First-principles data

Q: What does HSE06 give for rhombohedral Rh2ZrHfP2 (space group R3m)?
A: The computed minimum vertical band gap is 2.050 eV and the directional harmonic mean hole mass ⟨1/mh*⟩⁻¹ is 0.307 m_e.